Relaxed structures from a DFT study of SiH3Cl adsorbed on Ni/Si-terminated NiSi(111) precovered with 1.3 iPr-amd per nm²

They can include metastable forms and reference structures, such as a clean host or a free molecule. Learned potentials proposed many of the starting structures, and made any amorphous part.

A slab (C16ClH37N4Ni56Si65), relaxed in rev-vdW-DF2 with the first 68 atoms held:
179
Lattice="12.7812 0 0 -2.3901 12.0786 0 0 0 27.5" pbc="T T F"
Si 12.391 1.375 6
Si 5.402 4.395 6
Si 11.195 7.415 6
Si 4.207 10.434 6
Ni 7.761 0.351 6.214
Ni 0.773 3.371 6.214
Ni 6.566 6.391 6.214
Ni -0.422 9.41 6.214
Si 2.795 2.331 6.349
Si 8.588 5.351 6.349
Si 1.6 8.37 6.349
Si 7.393 11.39 6.349
Si 8.068 2.721 6.425
Si 1.08 5.741 6.425
Si 6.873 8.76 6.425
Si -0.115 11.78 6.425
Ni 10.09 1.681 6.56
Ni 3.102 4.701 6.56
Ni 8.895 7.721 6.56
Ni 1.907 10.74 6.56
Si 5.46 0.657 6.774
Si 11.253 3.677 6.774
Si 4.265 6.697 6.774
Si 10.058 9.716 6.774
Ni 4.741 2.824 7.511
Ni 10.534 5.844 7.511
Ni 3.546 8.863 7.511
Ni 9.339 11.883 7.511
Ni 1.213 1.257 7.78
Ni 7.007 4.277 7.78
Ni 0.018 7.296 7.78
Ni 5.811 10.316 7.78
Si 7.483 0.404 8.517
Si 0.494 3.424 8.517
Si 6.288 6.443 8.517
Si -0.701 9.463 8.517
Ni 8.646 2.4 8.731
Ni 1.658 5.42 8.731
Ni 7.451 8.439 8.731
Ni 0.463 11.459 8.731
Si 10.668 1.36 8.866
Si 3.16 1.75 8.942
Si 3.68 4.379 8.866
Si 8.953 4.77 8.942
Si 9.473 7.399 8.866
Si 1.965 7.789 8.942
Si 2.485 10.419 8.866
Si 7.758 10.809 8.942
Ni 5.182 0.71 9.077
Ni 10.975 3.73 9.077
Ni 3.987 6.749 9.077
Ni 9.78 9.769 9.077
Si 6.345 2.706 9.291
Si -0.643 5.725 9.291
Si 5.15 8.745 9.291
Si -1.838 11.765 9.291
Ni -0.167 1.853 10.028
Ni 5.627 4.873 10.028
Ni -1.362 7.892 10.028
Ni 4.432 10.912 10.028
Ni 9.087 0.286 10.296
Ni 2.099 3.305 10.296
Ni 7.892 6.325 10.296
Ni 0.903 9.345 10.296
Si 8.368 2.453 11.033
Si 1.38 5.472 11.033
Si 7.173 8.492 11.033
Si 0.185 11.512 11.033
Ni 3.709 1.436 11.242
Ni 9.51 4.469 11.227
Ni 2.54 7.454 11.216
Ni 8.317 10.483 11.234
Si 5.721 0.359 11.407
Si 11.52 3.394 11.419
Si 4.572 6.409 11.423
Si 9.84 6.816 11.45
Si 10.327 9.41 11.412
Si 10.99 0.804 11.484
Si 4.031 3.807 11.468
Si 2.829 9.825 11.499
Ni -2.17 11.784 11.524
Ni 6.043 2.74 11.594
Ni -0.927 5.749 11.556
Ni 4.86 8.776 11.58
Si 7.228 4.721 11.726
Si 0.249 7.757 11.785
Si 6.036 10.778 11.793
Si 1.413 1.703 11.855
Ni 7.674 0.87 12.511
Ni -0.494 9.937 12.513
Ni 0.699 3.908 12.597
Ni 6.499 6.927 12.612
Ni 2.948 5.371 12.84
Ni 9.905 2.387 12.911
Ni 8.748 8.356 12.852
Ni 1.737 11.396 12.869
Si 3.448 1.41 13.61
Ni 10.367 6.488 13.635
Si 2.224 7.442 13.594
Si 7.999 10.402 13.634
Ni 11.485 0.443 13.69
Ni 4.501 3.483 13.71
Ni 3.306 9.534 13.734
Si -1.766 11.386 13.812
Si 11.905 2.802 13.949
Ni 6.816 4.554 13.874
Si -0.51 5.394 13.912
Si 5.225 8.389 13.94
Si 6.412 2.299 13.958
Si 4.906 5.832 13.998
Ni -0.123 7.668 13.981
Si 10.706 8.851 13.991
Ni 5.638 10.663 13.994
Si 3.708 11.9 14.004
Ni 1.136 1.659 14.148
Si 9.282 4.338 14.127
Si 9.265 0.492 14.213
Si 8.167 6.469 14.161
Si 2.297 3.669 14.274
Si 1.077 9.598 14.281
H 7.345 8.337 15.73
H 2.329 5.879 15.751
H 9.72 2.428 15.87
H -0.745 11.698 15.895
N 9.209 4.393 16.03
N 8.214 6.51 15.992
N 1.516 1.642 16.13
N 1.99 3.895 16.057
C 2.168 5.252 16.645
C 7.701 7.771 16.61
H 9.675 8.698 16.598
C 9.579 3.123 16.718
H 11.709 3.555 16.749
C 8.714 5.458 16.68
H 0.033 5.699 16.667
H 12.218 0.038 16.825
C 1.588 0.303 16.766
C 1.803 2.75 16.78
H 6.081 0.196 16.897
H 3.741 0.437 17.019
H 7.495 2.573 17.026
H 4.292 4.948 17.016
H 5.758 6.901 17.002
H 3.461 9.817 16.967
C 8.779 8.66 17.237
H 5.68 10.869 17.19
C 0.913 5.821 17.315
H 8.38 9.684 17.319
C 10.936 3.161 17.426
Si 4.221 11 17.448
C 2.875 0.005 17.544
C 3.426 5.423 17.502
H 1.057 6.902 17.468
C 6.47 7.577 17.494
C -2.086 11.988 17.494
C 8.46 2.489 17.552
H 3.635 6.5 17.599
H 5.976 8.55 17.626
H 0.627 10.992 17.577
H 8.684 1.417 17.669
H 11.218 2.132 17.697
H -2.029 10.925 17.777
C 8.665 5.481 18.184
H 9.085 8.347 18.246
C 1.958 2.79 18.278
H 10.945 3.763 18.347
H 0.694 5.372 18.295
H 0.13 0.493 18.41
H 3.321 5.019 18.518
H 7.679 5.136 18.532
H 6.702 7.187 18.494
H 2.874 0.368 18.58
H 3.022 2.731 18.554
H 8.355 2.914 18.558
H 9.425 4.833 18.62
H 8.819 6.492 18.564
H 1.56 3.722 18.686
H 1.432 1.96 18.752
Cl 3.971 11.09 19.531

A slab (C16ClH37N4Ni56Si65), relaxed in rev-vdW-DF2 with the first 68 atoms held:
179
Lattice="12.7812 0 0 -2.3901 12.0786 0 0 0 27.5" pbc="T T F"
Si 12.391 1.375 6
Si 5.402 4.395 6
Si 11.195 7.415 6
Si 4.207 10.434 6
Ni 7.761 0.351 6.214
Ni 0.773 3.371 6.214
Ni 6.566 6.391 6.214
Ni -0.422 9.41 6.214
Si 2.795 2.331 6.349
Si 8.588 5.351 6.349
Si 1.6 8.37 6.349
Si 7.393 11.39 6.349
Si 8.068 2.721 6.425
Si 1.08 5.741 6.425
Si 6.873 8.76 6.425
Si -0.115 11.78 6.425
Ni 10.09 1.681 6.56
Ni 3.102 4.701 6.56
Ni 8.895 7.721 6.56
Ni 1.907 10.74 6.56
Si 5.46 0.657 6.774
Si 11.253 3.677 6.774
Si 4.265 6.697 6.774
Si 10.058 9.716 6.774
Ni 4.741 2.824 7.511
Ni 10.534 5.844 7.511
Ni 3.546 8.863 7.511
Ni 9.339 11.883 7.511
Ni 1.213 1.257 7.78
Ni 7.007 4.277 7.78
Ni 0.018 7.296 7.78
Ni 5.811 10.316 7.78
Si 7.483 0.404 8.517
Si 0.494 3.424 8.517
Si 6.288 6.443 8.517
Si -0.701 9.463 8.517
Ni 8.646 2.4 8.731
Ni 1.658 5.42 8.731
Ni 7.451 8.439 8.731
Ni 0.463 11.459 8.731
Si 10.668 1.36 8.866
Si 3.16 1.75 8.942
Si 3.68 4.379 8.866
Si 8.953 4.77 8.942
Si 9.473 7.399 8.866
Si 1.965 7.789 8.942
Si 2.485 10.419 8.866
Si 7.758 10.809 8.942
Ni 5.182 0.71 9.077
Ni 10.975 3.73 9.077
Ni 3.987 6.749 9.077
Ni 9.78 9.769 9.077
Si 6.345 2.706 9.291
Si -0.643 5.725 9.291
Si 5.15 8.745 9.291
Si -1.838 11.765 9.291
Ni -0.167 1.853 10.028
Ni 5.627 4.873 10.028
Ni -1.362 7.892 10.028
Ni 4.432 10.912 10.028
Ni 9.087 0.286 10.296
Ni 2.099 3.305 10.296
Ni 7.892 6.325 10.296
Ni 0.903 9.345 10.296
Si 8.368 2.453 11.033
Si 1.38 5.472 11.033
Si 7.173 8.492 11.033
Si 0.185 11.512 11.033
Ni 2.527 7.455 11.226
Ni 8.346 10.505 11.249
Ni 3.724 1.439 11.257
Ni 9.499 4.482 11.316
Si 5.731 0.371 11.386
Si 11.51 3.383 11.417
Si 4.014 3.833 11.428
Si 4.563 6.434 11.375
Si 9.826 6.853 11.4
Si 10.359 9.446 11.381
Si 11.026 0.788 11.486
Ni 6.022 2.727 11.512
Si 2.829 9.852 11.485
Ni -0.935 5.768 11.566
Ni 4.855 8.79 11.602
Ni -2.127 11.81 11.602
Si 6.069 10.756 11.705
Si 1.437 1.727 11.792
Si 7.192 4.732 11.815
Si 0.231 7.777 11.837
Ni 0.691 3.905 12.528
Ni 7.634 0.886 12.599
Ni 6.471 6.925 12.628
Ni -0.477 9.938 12.561
Ni 9.902 2.301 12.869
Ni 2.943 5.357 12.889
Ni 8.764 8.365 12.863
Ni 1.826 11.44 12.905
Si 3.381 1.34 13.646
Ni 4.475 3.419 13.592
Ni 10.257 6.364 13.562
Si 2.251 7.441 13.583
Si 7.952 10.405 13.625
Ni 11.415 0.413 13.741
Si 9.125 4.322 13.691
Ni 3.305 9.528 13.716
Si 6.503 2.471 13.789
Ni 5.648 10.565 13.837
Si -0.613 5.281 13.895
Si 10.672 8.947 13.912
Ni 1.026 1.576 13.986
Si 11.882 2.79 13.983
Si 4.857 5.878 14.001
Si 5.201 8.378 13.967
Si -1.774 11.407 13.991
Ni 6.827 4.715 14.057
Si 3.819 11.866 14.138
Si 2.262 3.498 14.224
Ni -0.144 7.631 14.182
Si 9.143 0.501 14.255
Si 8.134 6.604 14.255
Si 1.11 9.655 14.253
H -1.297 8.249 15.165
N 5.738 5.494 15.693
H 10.621 1.468 15.923
H 4.861 3.659 15.856
H 2.218 11.258 15.884
N 6.417 0.12 15.993
N 8.674 0.87 16.007
N 7.593 6.89 16.042
H 9.244 9.312 16.054
H 9.218 3.499 16.328
H 10.281 6.815 16.284
Si 0.723 7.365 16.252
C 6.346 6.552 16.36
H 2.216 7.441 16.428
C 7.512 0.557 16.637
H 4.188 1.527 16.596
C 5.111 4.453 16.589
H 3.137 5.384 16.618
C 9.861 1.459 16.727
H 7.598 9.565 16.672
C 2.812 11.686 16.712
C 8.564 9.081 16.887
H 7.003 3.481 16.963
C 9.704 2.923 17.132
Cl 0.284 5.456 17.142
C 8.403 7.582 17.095
H 3.745 9.778 17.127
C 9.731 6.842 17.236
H 4.53 7.317 17.165
C 4.289 0.686 17.298
H 10.706 3.353 17.288
C 3.8 4.814 17.282
H 0.161 8.277 17.309
H 3.286 0.252 17.438
C 5.592 7.282 17.439
H 3.273 3.879 17.529
C 6.16 3.891 17.537
H 5.955 8.31 17.549
H 8.072 11.61 17.536
H 9.571 5.803 17.555
C 3.076 10.492 17.631
C 10.495 0.591 17.817
H 8.993 9.523 17.799
H 2.12 9.977 17.814
H 11.555 0.878 17.905
H 10.362 7.347 17.983
H 7.855 7.431 18.037
C 7.481 0.67 18.14
H 5.716 3.09 18.143
H 9.133 3.07 18.062
H 6.55 4.653 18.232
H 3.929 5.375 18.219
H 4.616 1.076 18.273
H 5.667 6.779 18.418
H 6.463 0.747 18.517
H 8.035 1.548 18.478
H 3.502 10.761 18.607
H 5.559 11.86 18.59
H 10.035 0.714 18.806

A slab (C16ClH37N4Ni56Si65), relaxed in rev-vdW-DF2 with the first 68 atoms held:
179
Lattice="12.7812 0 0 -2.3901 12.0786 0 0 0 27.5" pbc="T T F"
Si 12.391 1.375 6
Si 5.402 4.395 6
Si 11.195 7.415 6
Si 4.207 10.434 6
Ni 7.761 0.351 6.214
Ni 0.773 3.371 6.214
Ni 6.566 6.391 6.214
Ni -0.422 9.41 6.214
Si 2.795 2.331 6.349
Si 8.588 5.351 6.349
Si 1.6 8.37 6.349
Si 7.393 11.39 6.349
Si 8.068 2.721 6.425
Si 1.08 5.741 6.425
Si 6.873 8.76 6.425
Si -0.115 11.78 6.425
Ni 10.09 1.681 6.56
Ni 3.102 4.701 6.56
Ni 8.895 7.721 6.56
Ni 1.907 10.74 6.56
Si 5.46 0.657 6.774
Si 11.253 3.677 6.774
Si 4.265 6.697 6.774
Si 10.058 9.716 6.774
Ni 4.741 2.824 7.511
Ni 10.534 5.844 7.511
Ni 3.546 8.863 7.511
Ni 9.339 11.883 7.511
Ni 1.213 1.257 7.78
Ni 7.007 4.277 7.78
Ni 0.018 7.296 7.78
Ni 5.811 10.316 7.78
Si 7.483 0.404 8.517
Si 0.494 3.424 8.517
Si 6.288 6.443 8.517
Si -0.701 9.463 8.517
Ni 8.646 2.4 8.731
Ni 1.658 5.42 8.731
Ni 7.451 8.439 8.731
Ni 0.463 11.459 8.731
Si 10.668 1.36 8.866
Si 3.16 1.75 8.942
Si 3.68 4.379 8.866
Si 8.953 4.77 8.942
Si 9.473 7.399 8.866
Si 1.965 7.789 8.942
Si 2.485 10.419 8.866
Si 7.758 10.809 8.942
Ni 5.182 0.71 9.077
Ni 10.975 3.73 9.077
Ni 3.987 6.749 9.077
Ni 9.78 9.769 9.077
Si 6.345 2.706 9.291
Si -0.643 5.725 9.291
Si 5.15 8.745 9.291
Si -1.838 11.765 9.291
Ni -0.167 1.853 10.028
Ni 5.627 4.873 10.028
Ni -1.362 7.892 10.028
Ni 4.432 10.912 10.028
Ni 9.087 0.286 10.296
Ni 2.099 3.305 10.296
Ni 7.892 6.325 10.296
Ni 0.903 9.345 10.296
Si 8.368 2.453 11.033
Si 1.38 5.472 11.033
Si 7.173 8.492 11.033
Si 0.185 11.512 11.033
Ni 3.708 1.435 11.242
Ni 9.511 4.469 11.227
Ni 2.539 7.454 11.217
Ni 8.317 10.483 11.233
Si 5.721 0.359 11.407
Si 11.521 3.394 11.419
Si 4.571 6.409 11.422
Si 10.327 9.41 11.412
Si 10.989 0.804 11.485
Si 4.031 3.807 11.467
Si 9.84 6.816 11.451
Si 2.829 9.825 11.499
Ni -2.171 11.784 11.524
Ni 6.044 2.74 11.593
Ni -0.927 5.749 11.558
Ni 4.859 8.776 11.579
Si 7.229 4.721 11.724
Si 0.249 7.757 11.786
Si 6.036 10.778 11.793
Si 1.412 1.704 11.855
Ni 7.674 0.87 12.511
Ni -0.494 9.937 12.513
Ni 0.699 3.909 12.6
Ni 6.499 6.927 12.61
Ni 2.947 5.37 12.84
Ni 9.904 2.389 12.912
Ni 8.748 8.358 12.851
Ni 1.737 11.396 12.87
Si 3.448 1.409 13.612
Ni 10.367 6.49 13.638
Si 2.223 7.44 13.596
Si 8 10.406 13.632
Ni 11.485 0.445 13.69
Ni 4.503 3.482 13.708
Ni 3.306 9.533 13.734
Si -1.764 11.39 13.81
Si 11.904 2.805 13.95
Ni 6.817 4.553 13.871
Si -0.509 5.396 13.915
Si 5.226 8.39 13.938
Si 6.413 2.298 13.957
Si 4.907 5.832 13.994
Ni -0.124 7.67 13.983
Si 10.705 8.854 13.992
Ni 5.639 10.664 13.994
Si 3.708 11.899 14.003
Ni 1.136 1.663 14.149
Si 9.279 4.34 14.128
Si 9.264 0.495 14.216
Si 8.165 6.471 14.158
Si 2.301 3.667 14.277
Si 1.077 9.599 14.282
H 7.398 8.368 15.716
H 2.442 5.86 15.763
H 9.805 2.458 15.882
H -0.81 11.701 15.911
N 9.198 4.397 16.032
N 8.199 6.511 15.988
N 1.492 1.648 16.133
N 2.01 3.893 16.062
C 7.71 7.783 16.602
H 9.71 8.65 16.64
C 9.613 3.144 16.726
C 2.243 5.239 16.655
C 8.683 5.453 16.68
H 0.131 5.781 16.659
H 12.142 0.099 16.793
C 1.519 0.311 16.777
C 1.79 2.752 16.784
H 11.718 3.67 16.781
H 6.012 0.23 16.889
H 5.718 7.003 16.92
H 7.554 2.491 16.991
H 4.355 4.861 17.033
H 3.414 9.85 16.976
H 3.668 0.399 17.085
H 5.626 10.922 17.18
C 1.01 5.864 17.314
C 8.802 8.63 17.263
C 6.449 7.629 17.449
H 8.431 9.663 17.352
Si 4.168 11.043 17.445
C 8.51 2.454 17.537
C 10.954 3.256 17.456
C 3.5 5.351 17.524
H 1.199 6.939 17.466
C -2.18 12.027 17.479
H 3.74 6.418 17.647
H 6 8.623 17.593
H 0.507 10.969 17.623
C 0.39 12.064 17.587
H 8.785 1.394 17.657
H 11.278 2.248 17.755
H -2.154 10.964 17.762
C 8.571 5.455 18.18
C 1.915 2.791 18.286
H 0.763 5.428 18.293
H 9.079 8.293 18.272
H 0.032 0.535 18.392
H 10.921 3.88 18.361
H 6.633 7.201 18.444
H 8.362 2.872 18.541
H 3.375 4.928 18.529
H 7.573 5.095 18.474
H 2.76 0.348 18.623
H 2.969 2.691 18.586
H 9.315 4.808 18.644
H 8.695 6.461 18.583
H 1.347 1.982 18.748
H 1.542 3.738 18.684
Cl 3.929 11.145 19.529

A slab (C16ClH37N4Ni56Si65), relaxed in rev-vdW-DF2 with the first 68 atoms held:
179
Lattice="12.7812 0 0 -2.3901 12.0786 0 0 0 27.5" pbc="T T F"
Si 12.391 1.375 6
Si 5.402 4.395 6
Si 11.195 7.415 6
Si 4.207 10.434 6
Ni 7.761 0.351 6.214
Ni 0.773 3.371 6.214
Ni 6.566 6.391 6.214
Ni -0.422 9.41 6.214
Si 2.795 2.331 6.349
Si 8.588 5.351 6.349
Si 1.6 8.37 6.349
Si 7.393 11.39 6.349
Si 8.068 2.721 6.425
Si 1.08 5.741 6.425
Si 6.873 8.76 6.425
Si -0.115 11.78 6.425
Ni 10.09 1.681 6.56
Ni 3.102 4.701 6.56
Ni 8.895 7.721 6.56
Ni 1.907 10.74 6.56
Si 5.46 0.657 6.774
Si 11.253 3.677 6.774
Si 4.265 6.697 6.774
Si 10.058 9.716 6.774
Ni 4.741 2.824 7.511
Ni 10.534 5.844 7.511
Ni 3.546 8.863 7.511
Ni 9.339 11.883 7.511
Ni 1.213 1.257 7.78
Ni 7.007 4.277 7.78
Ni 0.018 7.296 7.78
Ni 5.811 10.316 7.78
Si 7.483 0.404 8.517
Si 0.494 3.424 8.517
Si 6.288 6.443 8.517
Si -0.701 9.463 8.517
Ni 8.646 2.4 8.731
Ni 1.658 5.42 8.731
Ni 7.451 8.439 8.731
Ni 0.463 11.459 8.731
Si 10.668 1.36 8.866
Si 3.16 1.75 8.942
Si 3.68 4.379 8.866
Si 8.953 4.77 8.942
Si 9.473 7.399 8.866
Si 1.965 7.789 8.942
Si 2.485 10.419 8.866
Si 7.758 10.809 8.942
Ni 5.182 0.71 9.077
Ni 10.975 3.73 9.077
Ni 3.987 6.749 9.077
Ni 9.78 9.769 9.077
Si 6.345 2.706 9.291
Si -0.643 5.725 9.291
Si 5.15 8.745 9.291
Si -1.838 11.765 9.291
Ni -0.167 1.853 10.028
Ni 5.627 4.873 10.028
Ni -1.362 7.892 10.028
Ni 4.432 10.912 10.028
Ni 9.087 0.286 10.296
Ni 2.099 3.305 10.296
Ni 7.892 6.325 10.296
Ni 0.903 9.345 10.296
Si 8.368 2.453 11.033
Si 1.38 5.472 11.033
Si 7.173 8.492 11.033
Si 0.185 11.512 11.033
Ni 3.726 1.419 11.215
Ni 2.528 7.477 11.238
Ni 8.332 10.478 11.212
Ni 9.494 4.463 11.266
Si 5.753 0.366 11.408
Si 11.516 3.375 11.416
Si 4.561 6.42 11.409
Si 9.82 6.841 11.438
Si 10.374 9.45 11.4
Si 11.006 0.775 11.498
Ni 6.028 2.731 11.531
Si 4.018 3.804 11.472
Ni -0.965 5.744 11.528
Si 2.84 9.846 11.471
Ni 4.863 8.787 11.592
Ni -2.129 11.81 11.571
Si 1.44 1.726 11.793
Si 6.039 10.793 11.795
Si 7.198 4.743 11.88
Si 0.226 7.752 11.855
Ni 7.703 0.902 12.54
Ni 0.701 3.902 12.517
Ni 6.489 6.958 12.62
Ni -0.475 9.974 12.603
Ni 2.933 5.367 12.849
Ni 8.762 8.41 12.828
Ni 1.765 11.433 12.845
Ni 9.927 2.355 12.871
Si 3.419 1.417 13.596
Si 2.29 7.483 13.599
Si 8.017 10.484 13.578
Ni 11.506 0.489 13.712
Ni 4.52 3.508 13.688
Si 9.228 4.442 13.654
Ni 10.322 6.523 13.657
Ni 3.331 9.573 13.712
Si 6.498 2.425 13.828
Si -0.552 5.374 13.815
Si 10.73 8.878 13.948
Si -1.731 11.451 13.933
Ni 1.06 1.649 13.989
Si 11.895 2.858 14.023
Si 4.872 5.887 13.975
Si 5.253 8.439 13.975
Ni 5.663 10.713 13.991
Si 3.725 11.944 13.994
Ni -0.031 7.718 14.142
Ni 6.912 4.766 14.182
Si 9.283 0.562 14.318
Si 2.292 3.565 14.277
Si 8.131 6.723 14.282
Si 1.121 9.726 14.272
H 8.229 8.999 15.669
H 1.088 11.927 15.739
H 0.542 5.662 15.859
H 5.703 3.297 16.112
N 7.896 7.029 16.054
N 0.372 7.679 16.123
N 0.843 9.934 16.057
N 6.868 4.964 16.183
H 7.973 2.525 16.526
H 10.593 2.404 16.626
C 8.167 8.395 16.591
C 0.985 11.297 16.64
C 0.492 6.333 16.74
H 10.335 8.156 16.668
H 11.601 0.146 16.789
C 7.378 6.006 16.803
C 0.668 8.785 16.776
H -1.175 11.539 16.774
C 6.271 3.812 16.905
H 11.138 5.964 16.851
H 2.656 6.483 16.908
H 6.039 8.732 16.939
H 3.137 11.084 16.936
C 9.523 8.571 17.283
C -0.275 11.806 17.347
H 2.151 0.827 17.401
C 7.333 2.818 17.374
C 7.007 8.995 17.393
H 9.714 9.649 17.411
H 7.09 10.093 17.366
H 4.829 0.526 17.541
Si 10.823 1.207 17.477
H 1.956 4.965 17.517
C -0.758 5.889 17.502
C 1.811 6.056 17.473
C 2.267 11.52 17.451
H 4.593 4.998 17.632
H 6.853 1.907 17.764
H -0.644 4.836 17.803
H 9.556 0.669 18.045
C 5.209 4.148 17.962
H 4.54 3.28 18.065
H 7.984 3.222 18.165
C 7.451 6.101 18.307
H 9.573 8.106 18.28
C 0.852 8.823 18.27
H -0.945 6.484 18.409
H 7.007 8.688 18.448
H -0.39 11.433 18.375
H 1.844 6.436 18.503
H 1.922 8.802 18.524
H 2.211 11.11 18.468
H 8.258 6.768 18.616
H 7.642 5.115 18.741
H 6.51 6.48 18.728
H 0.43 9.741 18.687
H 0.362 7.975 18.751
H 5.614 4.369 18.958
Cl 11.984 1.858 19.099

A slab (C16ClH37N4Ni56Si65), relaxed in rev-vdW-DF2 with the first 68 atoms held:
179
Lattice="12.7812 0 0 -2.3901 12.0786 0 0 0 30" pbc="T T F"
Si 12.391 1.375 6
Si 5.402 4.395 6
Si 11.195 7.415 6
Si 4.207 10.434 6
Ni 7.761 0.351 6.214
Ni 0.773 3.371 6.214
Ni 6.566 6.391 6.214
Ni -0.422 9.41 6.214
Si 2.795 2.331 6.349
Si 8.588 5.351 6.349
Si 1.6 8.37 6.349
Si 7.393 11.39 6.349
Si 8.068 2.721 6.425
Si 1.08 5.741 6.425
Si 6.873 8.76 6.425
Si -0.115 11.78 6.425
Ni 10.09 1.681 6.56
Ni 3.102 4.701 6.56
Ni 8.895 7.721 6.56
Ni 1.907 10.74 6.56
Si 5.46 0.657 6.774
Si 11.253 3.677 6.774
Si 4.265 6.697 6.774
Si 10.058 9.716 6.774
Ni 4.741 2.824 7.511
Ni 10.534 5.844 7.511
Ni 3.546 8.863 7.511
Ni 9.339 11.883 7.511
Ni 1.213 1.257 7.78
Ni 7.007 4.277 7.78
Ni 0.018 7.296 7.78
Ni 5.811 10.316 7.78
Si 7.483 0.404 8.517
Si 0.494 3.424 8.517
Si 6.288 6.443 8.517
Si -0.701 9.463 8.517
Ni 8.646 2.4 8.731
Ni 1.658 5.42 8.731
Ni 7.451 8.439 8.731
Ni 0.463 11.459 8.731
Si 10.668 1.36 8.866
Si 3.16 1.75 8.942
Si 3.68 4.379 8.866
Si 8.953 4.77 8.942
Si 9.473 7.399 8.866
Si 1.965 7.789 8.942
Si 2.485 10.419 8.866
Si 7.758 10.809 8.942
Ni 5.182 0.71 9.077
Ni 10.975 3.73 9.077
Ni 3.987 6.749 9.077
Ni 9.78 9.769 9.077
Si 6.345 2.706 9.291
Si -0.643 5.725 9.291
Si 5.15 8.745 9.291
Si -1.838 11.765 9.291
Ni -0.167 1.853 10.028
Ni 5.627 4.873 10.028
Ni -1.362 7.892 10.028
Ni 4.432 10.912 10.028
Ni 9.087 0.286 10.296
Ni 2.099 3.305 10.296
Ni 7.892 6.325 10.296
Ni 0.903 9.345 10.296
Si 8.368 2.453 11.033
Si 1.38 5.472 11.033
Si 7.173 8.492 11.033
Si 0.185 11.512 11.033
Ni 3.734 1.421 11.211
Ni 9.518 4.439 11.215
Ni 8.321 10.498 11.237
Ni 2.507 7.483 11.263
Si 5.776 0.393 11.399
Si 11.543 3.385 11.404
Si 4.526 6.393 11.418
Si 10.354 9.44 11.411
Si 2.831 9.861 11.437
Si 11.023 0.788 11.472
Si 4.019 3.795 11.507
Ni -0.963 5.752 11.53
Si 9.81 6.825 11.473
Ni 4.827 8.764 11.529
Ni 6.053 2.753 11.576
Ni -2.126 11.808 11.594
Si 1.444 1.732 11.794
Si 7.234 4.746 11.793
Si 0.21 7.763 11.879
Si 6.02 10.772 11.854
Ni 0.708 3.921 12.531
Ni 6.492 6.92 12.517
Ni 7.706 0.917 12.603
Ni -0.499 9.978 12.621
Ni 9.949 2.374 12.847
Ni 8.726 8.387 12.85
Ni 1.776 11.43 12.828
Ni 2.937 5.378 12.878
Si 3.426 1.419 13.581
Si 9.217 4.437 13.598
Si 2.242 7.467 13.647
Si 8.088 10.504 13.596
Ni 11.513 0.517 13.715
Ni 4.513 3.514 13.736
Ni 10.312 6.53 13.691
Ni 3.334 9.545 13.658
Si -0.503 5.434 13.827
Si 5.232 8.385 13.818
Si 6.442 2.384 13.94
Si 3.745 11.897 13.947
Ni 1.065 1.651 13.992
Si 11.91 2.886 13.999
Ni 6.853 4.662 13.989
Si 4.908 5.876 14.037
Si 10.668 8.903 13.98
Si -1.738 11.455 13.976
Ni 5.765 10.731 14.139
Ni -0.071 7.779 14.182
Si 9.301 0.665 14.27
Si 2.29 3.568 14.287
Si 8.082 6.582 14.272
Si 1.14 9.743 14.277
H 9.276 2.862 15.742
H 1.243 12.014 15.666
H 6.381 8.679 15.848
N 9.021 0.87 16.058
H -1.115 6.214 16.133
N 0.907 10.045 16.051
N 6.178 10.691 16.12
N -0.058 7.952 16.191
C 9.173 2.23 16.642
H 1.216 5.604 16.554
C 1.185 11.409 16.588
C 6.318 9.345 16.731
H 3.348 11.14 16.659
H 7.014 2.492 16.791
C 0.426 9.01 16.804
H 4.185 8.96 16.838
C 6.465 11.798 16.775
H 11.322 1.991 16.933
C -0.579 6.77 16.92
H 8.478 9.534 16.914
H -0.938 11.772 16.939
C 2.546 11.578 17.271
H 5.145 0.577 17.376
H 2.523 1.034 17.381
C 10.46 2.442 17.448
C 7.921 2.749 17.357
H 7.971 3.848 17.409
C 0.542 5.84 17.393
C 0.033 12.016 17.396
H 10.65 3.524 17.531
H 7.805 7.997 17.5
C 5.071 8.881 17.487
C 7.637 9.085 17.469
H 10.447 7.848 17.626
H 0.114 4.893 17.757
H 5.192 7.822 17.765
C 11.121 7.05 17.973
H 10.514 6.138 18.096
H 1.149 6.271 18.204
C 0.498 9.115 18.309
H 2.597 11.135 18.277
C 6.64 11.833 18.271
H 7.813 2.373 18.386
H 4.881 9.459 18.404
H 0.028 11.696 18.448
H 10.402 2.037 18.468
H 7.657 9.455 18.503
H 7.709 11.822 18.533
H 1.288 9.804 18.614
H 8.596 0.667 18.689
H 0.708 8.137 18.75
H -0.454 9.476 18.723
H 6.155 10.98 18.748
H -1.271 7.319 18.963
H 3.026 7.897 20.475
Cl 3.86 10.605 21.098
Si 2.978 8.811 21.646
H 1.571 9.09 22.034
H 3.738 8.246 22.79
